Computed values

PBEsol on r2SCAN geometries gives B on Nb's site in amorphous NbN (mean over sites) (remark: not checked against measurements; a learned potential made the glass; sites were chosen for an easy hop of the host's atom) a barrier to jump into a neighbouring Nb vacancy of 1.21 eV.